Computed values

formula, symmetry, method, ratio of absorption cross-section to particle volume for a small sphere suspended in water at wavelengths of 400 to 700 nm [μm²/μm³], ratio of absorption cross-section to particle volume for a small sphere suspended in water at wavelengths of 700 to 1350 nm [μm²/μm³]
AsNi₂PSr, I4mm, DFT-r2SCAN, 29, 9.3
BaFeMoP₂, I-4m2, DFT-r2SCAN, 15, 6.9
ordered Mg₁.₅Zn₁.₅Au, Cmcm, DFT-r2SCAN, 13, 2.2
Bi₄La₂NiRh, P-4m2, r²SCAN+rVV10, 21, 6.5
SrBe13, Fm-3c, DFT-r2SCAN, 17, 4.2
LaRh₂Si, Cmcm, DFT-r2SCAN, 14, 4.6
Pt₂Ru₃W₃, Pmmm, DFT-r2SCAN, 8.3, 2.8
Mg5Au4Zn2, C2/m, DFT-r2SCAN, 12, 3.0
Ba2Pt8Ge, Amm2, DFT-r2SCAN, 16, 4.9
Mo₆TiV₅, Immm, DFT-r2SCAN, 10, 4.2
Ca₂Ga₃MgPt₂, Cm, DFT-r2SCAN, 21, 5.5
Hf₂InZn, I4/mmm, DFT-r2SCAN, 16, 6.7
Ga₂MnSc, Cmcm, DFT-r2SCAN, 15, 4.7
LiY2Te3, Immm, r²SCAN+rVV10, 4.8, 16
InPd₂Sr₂, C2/c, DFT-r2SCAN, 31, 5.2
Mg10Ag3Au3, P-62m, DFT-r2SCAN, 12, 1.8
Al₃CuPt₄Y₂, P-4m2, DFT-r2SCAN, 23, 5.0
Ge₂Pt₃Sr, P6₃/mmc, DFT-r2SCAN, 22, 3.3
GaPd₆Se₂, I4mm, DFT-r2SCAN, 18, 3.6
In₃La₂, Fdd2, DFT-r2SCAN, 17, 4.7
GaLaYZn, F-43m, DFT-r2SCAN, 14, 4.0
pentamagnesium digallide (Mg₅Ga₂), C2/c, DFT-r2SCAN, 8.6, 2.8
CaO₄RuSr, I4mm, DFT-r2SCAN, 6.8, 14
Co₂La₂SiSn, P4mm, DFT-r2SCAN, 15, 5.7